According to HISS, AlSe (Immm) has an electronic density of states near the Fermi level (within about 0.4 eV) of 0.343 states/eV per atom.

At the r2SCAN+rVV10 level, TaCu2Al (Cmmm) shows an electronic density of states near the Fermi level (within about 0.4 eV) of 0.462 states/eV per atom.

At the DFT (LDA) level, Co6Zn3Si2Ge (Cmmm, No. 65) (+2% (001) biaxial strain) shows an electronic density of states near the Fermi level (within about 0.4 eV) of 0.572 states/eV per atom.

According to HISS, LaHfGa2 (Cmmm, No. 65) has an electronic density of states near the Fermi level (within about 0.4 eV) of 0.643 states/eV per atom.

According to hybrid DFT (HSE06), TaNbW2BC (P1, No. 1) has an electronic density of states near the Fermi level (within about 0.4 eV) of 0.298 states/eV per atom and an excess enthalpy over a mechanical mixture of Pm TaNbW2C2 and Pm TaNbW2B2 of -18.67 meV atom⁻¹.

At the DFT (r2SCAN) level, Sc3CoAl3SiGe (P-6, No. 174) shows an electronic density of states near the Fermi level (within about 0.4 eV) of 0.327 states/eV per atom, a Γ-point frequency of the computational cell's topmost phonon branch of 389.0 cm⁻¹ and an excess enthalpy over a mechanical mixture of P-62m Sc3CoAl3Ge2 and P-62m Sc3CoAl3Si2 of 0.014 meV atom⁻¹.

According to DFT-PBEsol, La6ZnGaIn4 (I4/mmm, No. 139) has an electronic density of states near the Fermi level (within about 0.4 eV) of 0.783 states/eV per atom, an isotropic shear modulus μ (Hill approximation) of 22.79 GPa, a Young's modulus E in the Hill approximation of 59.90 GPa, a Γ-point frequency of the computational cell's topmost phonon branch of 156.7 cm⁻¹, an excess enthalpy over a mechanical mixture of P4/mmm La3ZnIn2 and P4/mmm La3GaIn2 of -4.139 meV atom⁻¹ and a Poisson's ratio from the Hill-averaged bulk and shear moduli of 0.314.

According to HISS, MgCd5Zn4Sn2 (I4/mmm, No. 139) has an electronic density of states near the Fermi level (within about 0.4 eV) of 0.291 states/eV per atom.

At the r2SCAN-L level, Ti2CuAl9 (P-3m1) shows an electronic density of states near the Fermi level (within about 0.4 eV) of 0.409 states/eV per atom.

At the DFT (r2SCAN) level, Ti4Ru (R-3m, No. 166) shows an electronic density of states near the Fermi level (within about 0.4 eV) of 0.926 states/eV per atom.

According to TPSS, Sr2Ca2Ru4SiGe3 (I4mm, No. 107) has an electronic density of states near the Fermi level (within about 0.4 eV) of 0.441 states/eV per atom.

At the hybrid DFT (HSE06) level, IrRhPt10 (I4/mmm, No. 139) (-1.5% (001) biaxial strain) shows an electronic density of states near the Fermi level (within about 0.4 eV) of 1.081 states/eV per atom, a strain-induced change in total energy of 6.789 meV atom⁻¹ and an average in-plane stress (σxx + σyy)/2 (tensile > 0) of -5.129 GPa.

According to WC, SrTaP2O8 (C2/m, No. 12) (biaxially strained by +2% in the (001) plane, cell otherwise fixed) has an electronic density of states near the Fermi level (within about 0.4 eV) of 0.397 states/eV per atom.

According to hybrid DFT (HSE06), Pd3Au2Sn (P2/m, No. 10) has an electronic density of states near the Fermi level (within about 0.4 eV) of 0.246 states/eV per atom.

According to HSE06+D3(BJ), TaSn3Se8 (P2/m) has an electronic density of states near the Fermi level (within about 0.4 eV) of 0.160 states/eV per atom.

At the DFT-PBEsol level, NiPtAu8 (P4/m, No. 83) (remark: doubtful: the average over energy may be far from the value at the Fermi level itself, and can even change the other way) shows an electronic density of states near the Fermi level (within about 0.4 eV) of 0.588 states/eV per atom.

According to rVV10, TaV5Se4 (Cmmm, No. 65) has an electronic density of states near the Fermi level (within about 0.4 eV) of 0.881 states/eV per atom, an isotropic shear modulus μ (Hill approximation) of 35.92 GPa, a Young's modulus E in the Hill approximation of 92.23 GPa, a Γ-point frequency of the computational cell's topmost phonon branch of 313.8 cm⁻¹, an excess enthalpy over a mechanical mixture of I4/mmm Ta3Se2 and I4/mmm V3Se2 of 14.03 meV atom⁻¹ and a Poisson's ratio from the Hill-averaged bulk and shear moduli of 0.284.

At the MS0 level, LaPtAs (Cmcm, No. 63) shows an electronic density of states near the Fermi level (within about 0.4 eV) of 0.360 states/eV per atom.

At the hybrid DFT (HSE06) level, ScAlB4 (P6/mmm, No. 191) (1/1 SL) shows an electronic density of states near the Fermi level (within about 0.4 eV) of 0.146 states/eV per atom.

According to TM, Pt2AgAu5 (I4/mmm, No. 139) has an electronic density of states near the Fermi level (within about 0.4 eV) of 0.425 states/eV per atom.

At the hybrid DFT (HSE06) level, TaNbCo4Al6 (I4/mmm, No. 139) (-1% (100) biaxial strain) shows an electronic density of states near the Fermi level (within about 0.4 eV) of 0.310 states/eV per atom, a strain-induced change in total energy of 2.840 meV atom⁻¹ and an average in-plane stress (σxx + σyy)/2 (tensile > 0) of -3.474 GPa.

At the r2SCAN+SOC level, 9R-BaRuO3 (R-3m, No. 166) (remark: doubtful: the average over energy may be far from the value at the Fermi level itself, and can even change the other way) shows an electronic density of states near the Fermi level (within about 0.4 eV) of 0.581 states/eV per atom.

According to DFT-PBEsol, Ti2NbFe2Pd (I4/mmm, No. 139) has an electronic density of states near the Fermi level (within about 0.4 eV) of 0.794 states/eV per atom, an isotropic shear modulus μ (Hill approximation) of 80.81 GPa, a Young's modulus E in the Hill approximation of 214.1 GPa, a Γ-point frequency of the computational cell's topmost phonon branch of 335.6 cm⁻¹, an excess enthalpy over a mechanical mixture of P4/mmm Ti3Fe2Pd and P4/mmm Nb3Fe2Pd of -9.799 meV atom⁻¹ and a Poisson's ratio from the Hill-averaged bulk and shear moduli of 0.324.

According to PBEsol+SOC, C14 Be2V (P63/mmc) has an electronic density of states near the Fermi level (within about 0.4 eV) of 0.813 states/eV per atom.

At the PBEsol+D3(BJ) level, In4Al3N6As (R3m) shows an electronic density of states near the Fermi level (within about 0.4 eV) of 0.056 states/eV per atom.

At the optB86b-vdW level, TiTa4NbC6 (P3m1, No. 156) shows an electronic density of states near the Fermi level (within about 0.4 eV) of 0.322 states/eV per atom.

At the rev-vdW-DF2 level, MnRu2Ga (R-3m, No. 166) shows an electronic density of states near the Fermi level (within about 0.4 eV) of 0.470 states/eV per atom and a largest local spin magnetic moment μ_spin of 2.451 Bohr magnetons.

According to hybrid DFT (HSE06), VTaNbC3 (C2) has an electronic density of states near the Fermi level (within about 0.4 eV) of 0.352 states/eV per atom.

According to hybrid DFT (HSE06), TaSi5Mo2Ru4 (I4/mmm) has an electronic density of states near the Fermi level (within about 0.4 eV) of 0.370 states/eV per atom.

According to DFT-PBEsol, CuGeSb (P2_13, No. 198) (remark: doubtful) has an electronic density of states near the Fermi level (within about 0.4 eV) of 0.429 states/eV per atom.

At the BEEF-vdW level, Hf2ZrTi3Nb3Ga3 (Cmm2, No. 35) shows an electronic density of states near the Fermi level (within about 0.4 eV) of 1.096 states/eV per atom and an excess enthalpy over a mechanical mixture of P4mm HfTiNbGa and P4mm ZrTiNbGa of 0.288 meV atom⁻¹.

At the mBEEF level, tetragonal FeCo shows an electronic density of states near the Fermi level (within about 0.4 eV) of 0.471 states/eV per atom, a degree of spin polarisation around EF of -42.70 % and a largest local spin magnetic moment μ_spin of 3.003 Bohr magnetons. Experimentally, Fe0.5Co0.5 (B2, Pm-3m) has an ordered moment of 3 μB (for Fe, ordered alloy, approximate value, polarised neutron diffraction).